Formula	Symmetry	Case	Method	Result
BaCu₂GeS₄	P3₁21	ε_biax = -0.8% in the (0001) plane	GGA-PBEsol	strain energy 0.977 meV atom⁻¹; average in-plane normal stress (+ tensile, − compressive) -0.941 GPa
Ba₄Ge₃O₁₀	I4/mmm	+1.5% uniaxial deformation along [110]	GGA-PBEsol	strain energy 2.193 meV atom⁻¹; uniaxial stress (tension positive) 3.553 GPa
wurtzite zinc oxide	-	ε_biax = -1.5% in the (101̄0) plane	Tersoff (force field)	strain energy 2.906 meV atom⁻¹; average in-plane normal stress (+ tensile, − compressive) -2.422 GPa
rhombohedral graphite (carbon)	R3̄m	shear strain of +3.38% between the [11̄00] and [112̄0] directions	BEEF-vdW	strain energy 13.81 meV atom⁻¹; shear stress 13.59 GPa
Ca₂ZnCd₃Ga₂Al₂	C2	shear strain of +2.25% between the [001] and [010] directions	SevenNet-0 (machine-learned potential)	strain energy 0.407 meV atom⁻¹; shear stress 0.264 GPa
Si₂CSn	Fmm2	ε_biax = +1.2% in the (001) plane	PET-MAD-S 1.6 (machine-learned potential)	strain energy 3.415 meV atom⁻¹; average in-plane normal stress (+ tensile, − compressive) 2.412 GPa
tantalum phosphide	I4₁md	ε_biax = -0.8% in the (001) plane	vdW-DF2	strain energy 2.456 meV atom⁻¹; average in-plane normal stress (+ tensile, − compressive) -2.904 GPa
Al4NP3	Amm2	+1.5% biaxial strain in the (001) plane	GGA-PBEsol	strain energy 2.844 meV atom⁻¹; average in-plane normal stress (+ tensile, − compressive) 1.804 GPa
GeSiO₄	Cmmm	shear strain of +1.5% between the [001] and [100] directions	PET-OMat-S+D3(BJ) (machine-learned potential)	strain energy 1.301 meV atom⁻¹; shear stress 3.173 GPa
cesium hexachloroantimonate	R3̄	ε_biax = +1.2% in the (0001) plane	r²SCAN+D3(BJ)-ATM	strain energy 0.720 meV atom⁻¹; average in-plane normal stress (+ tensile, − compressive) 0.303 GPa
Sn₂Ge₂STe₃	R3m	ε_biax = +3% in the (0001) plane	r2SCAN meta-GGA	strain energy 11.94 meV atom⁻¹; average in-plane normal stress (+ tensile, − compressive) 2.197 GPa
anticotunnite lithium oxide	-	+1.6% strain along [100], no Poisson relaxation	DFT-LDA	strain energy 1.105 meV atom⁻¹; uniaxial stress (tension positive) 3.155 GPa